Calculated properties

TASK gives V on Si's site near the interface of SiO2 on the polar faces of 4H-SiC (1.3 Å into the 4H-SiC from interface 2, the C face, (000-1), of 4H-SiC against SiO2, at a site bonded to 4 C) (remark: one site in one model; shallow levels aren't counted; includes a wider rearrangement of the stack) an equilibrium charge state for E<sub>F</sub> = E<sub>VBM</sub> of 4H-SiC of 1 e and a stable defect charge in the n-type limit (E<sub>F</sub> = E<sub>CBM</sub>) of 4H-SiC of -2 e.
HSE06 hybrid DFT predicts that Si on C's site near the interface of Al2O3 on 4H-SiC(0001) (0.5 Å into the 4H-SiC from interface 2, the C face, (000-1), of 4H-SiC against Al2O3, at a site bonded to 1 O + 3 Si) (remark: one site in one model; shallow levels aren't counted; involves a charge that breaks a bond of the interface's own) has an equilibrium charge state for E<sub>F</sub> = E<sub>VBM</sub> of 4H-SiC of 2 e and a stable defect charge in the n-type limit (E<sub>F</sub> = E<sub>CBM</sub>) of 4H-SiC of -2 e.